Si-H-terminated α-cristobalite SiO2(101) with 4.9 Si-H nm⁻², etch step (*O)3SiH + HF(g) + H2O(g) → (*O)2SiHF + *OH + H2O(g) (HF breaking the Si-O back bond, with H2O as the proton's relay), 1.63 nm² cell
functional: r²SCAN+rVV10
pre-reaction highest occupied energy level of the slab with respect to vacuum: -8.13 eV
slab LUMO energy vs. vacuum before the reaction step: -0.74 eV
Δμ_z per cell (TS − initial surface, z pointing out of the surface): -0.04 e Å

reactant complex of the gas-phase oxidative addition Cu(hfac) + CH3OH → CuH(CH3O)(hfac), singlet; hfac: hexafluoroacetylacetonate
functional: PBE0-D3(BJ)//ωB97X-D3(BJ)
remark: not checked against measurements
enthalpy change from the free reactants at 298 K: -86.9 kJ/mol

Zn4SeS3 (P-43m), W on Zn's site, an ordered alloy
functional: HSE
distance between W and its nearest neighbor S in the -1 charge state: 2.37 Å
off-center distance of the W dopant, charge state -1: 0.48 Å

amorphous Ga2O3, O atom (bonded to 3 Ga; 3.23 Å from the defect) at interstitial H (charge -1; as H on metal; nearest metals Ga at 1.6 Å, Ga at 1.8 Å, Ga at 3.3 Å, Ga at 3.3 Å and Ga at 3.4 Å)
functional: r²SCAN
remark: such values missed their lab check; a learned potential made the glass; usually not the lowest form at this charge
C_Q(¹⁷O): 3.34 MHz
asymmetry parameter η of the electric field gradient tensor: 0.24